Simulation summary

Cs3Au3Bi2 (R-3m) by derived from strained cells' stresses (r2SCAN+rVV10) → P-wave velocity VP 1.9 km/s
K3Au3P2 (#166), temperature: 600, carriers: holes, doping: 19 by derived from strained cells' stresses (r2SCAN+rVV10) → P-wave velocity VP 2.7 km/s
TlScSe2 (#166), temperature: 600, bands: hse06, carriers: electrons, doping: 19 by derived from strained cells' stresses (r2SCAN+rVV10) → P-wave velocity VP 3.7 km/s
Sb2Te3 (#164), temperature: 600, carriers: holes, doping: 19 by DFT (r2SCAN) → P-wave velocity VP 2.5 km/s
RbScTe2 (R-3m) by derived from strained cells' stresses (r2SCAN+rVV10) → P-wave velocity VP 3.6 km/s